compound  system  functional  remark  result
α-quartz silica  pair made of F replacing O and F replacing O (F<sub>O</sub>–F<sub>O</sub>), charge 0, atom: F with 1 Si at 1.58 Å, part of the defect  r2SCAN ΔSCF  such values missed their lab check, which had only other elements  F 1s BE shift referenced to the fluorine-on-oxygen defect with charge +1 -3.82 eV; F 1s initial-state CLS vs. F_O (q = +1) -4.04 eV; final-state screening term in ΔE<sub>B</sub>(F 1s) relative to F_O(q = +1) 0.22 eV
clean α-Al<sub>2</sub>O<sub>3</sub>(0001) slab  F atom (bonded to W, and to Al of the surface; F-W 2.22 Å, F-surface Al 1.75 Å) of intact adsorbed WF6, coverage 0.73 per nm²  r2SCAN ΔSCF on r2SCAN+rVV10 geometries  not checked against measurements; partly dissociated, with a bond stretched by over 18%; at best metastable, as a reacted form is lower; a bond of the surface opens  chemical shift ΔE<sub>b</sub> of the fluorine 1s binding energy relative to fluorine bonded to tungsten in WF<sub>6</sub> vapour -2.11 eV; F 1s binding-energy shift excluding final-state relaxation, relative to F bound to W in gaseous WF<sub>6</sub> -1.64 eV; screening contribution to the F 1s binding energy shift with respect to F bound to W in gaseous WF<sub>6</sub> -0.47 eV
clean monoclinic HfO<sub>2</sub>(-111) slab  F atom (bonded to Hf of the surface) of reacted MoF6 (split into F5Mo (on Hf and O) and F (on Hf)), coverage 0.76 per nm²  PBEsol ΔSCF on r2SCAN+rVV10 geometries  not checked against measurements; other products may be lower  chemical shift ΔE<sub>b</sub> of the fluorine 1s binding energy relative to fluorine bonded to molybdenum in MoF<sub>6</sub> vapour -3.98 eV